formula  symmetry  functional  theoretical band gap E_g [eV]
tetragonal AuAg9  #123  HSE06 hybrid DFT  0.00
hexagonal SnGaZn2Zr2  #187  HSE06 hybrid DFT  0.00